DFT results

Al5GaAs2Sb4 (#156), gallium-site zinc, 1 out of 4 by vdW-DF-C09 (remark: doubtful) => total magnetic moment per cell 0.000 μB, largest single-site spin moment (m_max) 0.000 μB
YCa8 (#139), (001) surface plane, 5.4 Å thick film by DFT-LDA => computed bandgap 0.00 eV
GaRbCs2F6 (#225), (110) surface plane, 6.5 Å thick film by r2SCAN meta-GGA => ionization potential 7.06 eV
AgSbTe2 (#12) by HSE06 hybrid DFT => computed bandgap 0.00 eV; vs measured: AgSbTe2 (rocksalt, Fm-3m): band gap 0.01 eV
Al3Fe3Mn2 (#71) by r2SCAN meta-GGA => computed bandgap 0.00 eV
CsRb2YI6 (R3), neutral Cs-on-Rb antisite (site 2 of 2), 30-atom cell by HISS => computed largest energy gap near the Fermi level 5.046 eV, computed HOMO-LUMO gap 5.046 eV
HgGeSe (#31), (100) surface plane, 7.8 Å thick film by HISS (remark: doubtful: it includes the strain energy of another functional's geometry) => surface energy σ 0.19 J m-2
A15 PtCr3 by HSE06 hybrid DFT (remark: doubtful: it includes the strain energy of another functional's geometry) => formation energy 0.94 eV atom⁻¹
Sn3NiPd2La3 (#189), (10-10) surface plane, 19.7 Å thick film by r2SCAN+rVV10 => surface energy σ 1.31 J m-2
MnGa (R-3m) by PET-OMat-S (machine-learned potential) => formation energy -0.11 eV atom⁻¹
CaFe2Si2 (I4/mmm), (101) surface, 3.6 Å film by r2SCAN meta-GGA => N(E) within ~0.2 eV of EF 0.660 states/eV per atom, largest single-site spin moment (m_max) 2.360 μB
PdZrSi (#62), silicon-site germanium, 1 out of 8 by r2SCAN meta-GGA => substitution energy 0.27 eV
NbTa6N7 (#6) by r2SCAN meta-GGA => lattice constant a 5.091 angstrom, length of lattice vector b 2.883 angstrom, c 10.60 angstrom
LaO (#217), (001) surface plane, 11.1 Å thick film by DFT (PBEsol) => surface energy σ 0.58 J m-2
pyrochlore Ru2Lu2O7, ruthenium-site molybdenum, 1 out of 8 by DFT (PBEsol) => N(E) within ~0.4 eV of EF 0.518 states/eV per atom, spin polarization P close to the Fermi level -45.29 %, total magnetic moment per cell 11.3 μB, largest single-site spin moment (m_max) 1.103 μB
ZnBaSi (#194), (11-20) surface plane, 6.4 Å thick film by r2SCAN meta-GGA => surface energy σ 0.87 J m-2